Simulation summary

Task: estimate the DFT-PBEsol result for titanium at the (10-12)[1-210] symmetric tilt grain boundary in hcp ruthenium (solute coverage of one atom per 0.69 nm²) (remark: the same calculation in r2SCAN missed its lab check).
Answer: segregation energy at the most stable site, relative to a substitutional site in bulk Ru (negative = favorable segregation) -0.41 eV